Computed values

We ran r²SCAN+rVV10 on amorphous S₂₆Sb₂₃Se₅₁ (remark: a learned potential made the glass) and found that its constant-volume specific heat (harmonic approximation, 100 K) is 0.226 kJ/(kg K), its constant-volume specific heat (harmonic approximation, 150 K) is 0.267 kJ/(kg K), its constant-volume specific heat (harmonic approximation, 200 K) is 0.288 kJ/(kg K), its constant-volume specific heat (harmonic approximation, 250 K) is 0.300 kJ/(kg K), its constant-volume specific heat (harmonic approximation, 300 K) is 0.307 kJ/(kg K) and its constant-volume specific heat (harmonic approximation, 400 K) is 0.315 kJ/(kg K).